Ru(0001) + (2×2)-O_hcp at θ = 1/4, reaction Ru(EtCp)2 → Ru(EtCp)* + EtCp* (Ru(EtCp)2 = bis(ethylcyclopentadienyl)ruthenium), 1.01 nm² cell / r2SCAN+rVV10 (remark: this method missed its lab check on barriers; a structure isn't fully relaxed; the saddle may be that of another motion) / ETS − E(separated reactants): 0.31 eV
non-crystalline In–Ga–Zn oxide with [In]:[Ga]:[Zn] = 2:1:2, O atom (neighbours In at 2.07 Å (which has 5 O), Zn at 2.08 Å (4 O), In at 2.11 Å (6 O), In at 2.18 Å (6 O)), defect-free, quenched sample 4, 1 eV broadening, energy scale calibrated to ZnO's measured peak / LAK with a full core hole on r2SCAN geometries (remark: such values missed their lab check; a learned potential made the glass) / leading-edge position of the O K-edge XAS at σ_abs = 0.25 Mb: 531.98 eV / centroid energy of the O K-edge absorption spectrum between 528 and 548 eV: 538.30 eV / O K-edge XANES peak energy (peak 1 of 2): 533.9 eV / position of the 2nd of 2 oxygen K-edge absorption peaks: 537.4 eV
R3m InGaZnO4 with 25% of the Zn atoms replaced by Nb (3.1×10²¹ cm⁻³), crystal with Ga and Zn in separate layers, periodic array of neutral dopants, at the undoped r2SCAN lattice, no spin-orbit coupling / TASK on r2SCAN geometries (remark: the same calculation in HSE06 missed its lab check) / calculated carrier-induced bandgap shift at matched electron density (undoped host, uniform neutralising background): -0.074 eV / shift of the absorption edge to higher energy in the dopant-free host with the same number of extra electrons in jellium: 1.866 eV / conductivity effective mass of the undoped host with an equal electron concentration in jellium: 0.649 mₑ / intraband plasma frequency of the pure host at equal electron doping with a homogeneous neutralizing background: 2.55 eV
gas-phase reaction e + SiFI2 → SiI2 + F⁺ + 2e / CCSD(T)//ωB97X-D3(BJ) (remark: not checked against measurements) / thermodynamic energy threshold E_thr at 0 K: 22.01 eV